Computed values

| formula | case | functional | remark | result |
|---|---|---|---|---|
| F-terminated Si(100)-(2×1) (one F per dimer atom) | etch step (*Si)2(*SiF)SiF + HF(g) → (*Si)(*SiF)SiF2 + *SiH (HF breaking the Si-Si back bond; biaxially strained by -2%), periodic slab with a lateral area of 1.14 nm² | r2SCAN+rVV10 | this method missed its lab check on barriers | E_a (from the adsorbed state) 1.57 eV; E(TS) − E(separated reactants) 1.15 eV; reverse barrier 1.90 eV; overall activation energy (maximum energy increase from any state to any subsequent state) 1.57 eV |
| OH-terminated α-cristobalite SiO2(101) with 4.9 OH nm⁻² as single silanols | reaction O-ZrCl3* + H → O-ZrCl2* + HCl (ligand's removal by a hydrogen atom; following O-H* + ZrCl4 → O-ZrCl3* + HCl; the grafted Zr is bonded to one O and one OH of the surface), periodic cell with a 1.63 nm² cross section | HSE06-D3(BJ)//r2SCAN+rVV10 | not checked against measurements | activation energy E_a measured from the adsorbed state 0.29 eV; ΔE‡ relative to separated reactants 0.28 eV; reverse activation energy relative to the adsorbed products 0.51 eV; overall energy barrier including desorption (largest rise from any state to a subsequent one) 0.56 eV |